| Crystal | Space group | Method | Remark | Result | expt. |
|---|---|---|---|---|---|
| tetragonal CdAs<sub>2</sub> | I4<sub>1</sub>22 | r2SCAN+rVV10 | - | density 5.83 g cm⁻³; energy relative to the most stable decomposition products -25 meV/atom; cohesive energy 2.62 eV/atom | density 5.88 g/cm³ (tetragonal) |
| R-3m CdCl2(0001) on P-3c1 Mg4Nb2O9(0001) | - | r2SCAN+rVV10 with HSE06 band edges | - | valence-band edge of CdCl<sub>2</sub> above that of Mg<sub>4</sub>Nb<sub>2</sub>O<sub>9</sub> -2.21 eV; conduction-band edge of CdCl<sub>2</sub> above that of Mg<sub>4</sub>Nb<sub>2</sub>O<sub>9</sub> -2.60 eV | - |
| rhombohedral Ni<sub>3</sub>C(01-12) contact on TiO<sub>2</sub>(100) (P4<sub>2</sub>/mnm) | - | r2SCAN+rVV10 with HSE06 band edges | this method failed a lab check: a barrier's change between two metals on one substrate | n-SBH 0.462 eV; p-SBH 2.91 eV | - |
| monoclinic HfO<sub>2</sub>(11-1)/tetragonal Ca<sub>4</sub>Sb<sub>2</sub>O(001) stack | - | r2SCAN+rVV10 | - | work of separation 0.737 J m⁻²; smallest cross-interface atomic separation 2.29 Å; interface dipole barrier -0.340 eV | - |
| Nb(110) bonded to BeO(10−10) | - | r2SCAN+rVV10 | - | vertical distance across the interface 2.37 Å | - |
| cubic LiBr(100)/cubic ZnSe(110) stack | - | r2SCAN+rVV10 | - | work of separation 0.329 J m⁻²; smallest cross-interface atomic separation 2.64 Å; interface dipole barrier -0.437 eV | - |
| P63/mmc Ti2InN(0001) on Fm-3m Rb2O(111) | - | r2SCAN+rVV10 | - | smallest cross-interface atomic separation 3.89 Å; interface dipole barrier 3.28 eV | - |
| Ir(001) on Ta2O5(111) (B-type pentoxide structure) | - | r2SCAN+rVV10 with HSE06 band edges | - | n-SBH 1.53 eV | - |
| P6/mmm TaB2(10-12) on Fm-3m CaS(100) | - | r2SCAN+rVV10 | this method failed a lab check: work of separation | work of separation 1.30 J m⁻² | - |
| monolayer ZrNCl/Ti(0001) interface | - | r2SCAN+rVV10 | the sheet didn't stay whole | ideal work of separation (unrelaxed) 1.35 J m⁻²; out-of-plane spacing between the 2D layer and the electrode 2.32 Å; work function Φ of the contact 4.51 eV; vacuum level shift on adding the 2D layer -0.140 eV | - |
| cubic ZrC(100)/marcasite-type NiSb<sub>2</sub>(010) stack | - | r2SCAN+rVV10 | - | work of separation 1.35 J m⁻²; smallest cross-interface atomic separation 1.85 Å; Φ(ZrC) − Φ(NiSb<sub>2</sub>) -0.470 eV | - |
| rhombohedral Th<sub>3</sub>GeO<sub>4</sub> | R-3m | DFT (r2SCAN) | - | rigidity modulus 78 GPa; Young's modulus 199 GPa | - |